Simulation summary

Compound	Symmetry	System	Functional	Remark	Result
diamond cubic Si	Fd-3m	F substitutional, neutral defect with 1 unpaired electron, F moves off the site, effectively an interstitial with an adjacent vacancy	r2SCAN	rough, as its spin state depends on the k-points; rough, as an atom is too loosely held to be harmonic	radial force constant for the shortest F–Si contact (counting Si atoms neighbouring F or its unrelaxed site) 21.7 eV/Å²; F–Si bond-stretching force constant k (2nd–3rd closest Si among the neighbours of F and of its original site) 0.4 eV/Å²; F–Si bond-stretching force constant (4th closest Si atom among the neighbours of F and of its original site) 0.5 eV/Å²; F–Si bond-stretching force constant (5th to 6th closest Si atoms among the neighbours of F and of its original site) 1.2 eV/Å²
4H-SiC	-	F incorporated on the C sublattice, 4H polytype, hexagonal (h) C site, neutral, 1 unpaired electron, F relaxed off the site	HSE06	from a small supercell, whose images affect the defect strongly; rough, as a distortion around the defect is nearly unstable	radial force constant for the shortest F–Si contact (counting Si atoms neighbouring F or its unrelaxed site) 14.1 eV/Å²; F–Si stretching force constant for the 2nd nearest Si atom among the neighbors of F and of its initial site -1.9 eV/Å²; stretching constant k(F–Si) for the 3rd–4th nearest Si among atoms neighboring F or its starting site 1.5 eV/Å²